We ran the study of adsorption in HSE06+D4 (starting from r²SCAN's structures) on the (100) AlGd3O surface (#221) and found that its HSE06+D4 adsorption energy of hydrogen is -1.02 eV.
When the (001) scheelite zirconium orthogermanate surface is calculated with the study of adsorption in HSE06+D4 (starting from r²SCAN's structures), the HSE06+D4 adsorption energy of hydrogen is 0.75 eV.
We ran the study of adsorption in HSE06+D4 (starting from r²SCAN's structures) on the (110) B3 zinc monoxide surface (remark: at this coverage) and found that its HSE06+D4 adsorption energy of hydrogen is 0.45 eV.
We ran the study of adsorption in HSE06+D4 (starting from r²SCAN+rVV10's structures) on the (010) surface of Cu2CdSiTe3Se (Cm) (remark: at this coverage) and found that its HSE06+D4 adsorption energy of hydrogen is 0.53 eV.